Calculated properties

* thermal ALD of ruthenium films on Ru(10-11) from the trimethylenemethane complex Ru(tmm)(CO)₃ with HCOOH as the second reactant, doses: 10 Pa for 2 s then 100 Pa for 10 s, with 5 s purges, tmm: trimethylenemethane: a mean-field microkinetic model on r²SCAN+rVV10//rev-vdW-DF2 (worse than guessing on published processes) (remark: this model missed its lab check; the model has no sink for the precursor's carbon, so any that stays limits growth; self-limited growth) net areal density of Ru atoms added per cycle at 400 °C 3.4 atoms/nm²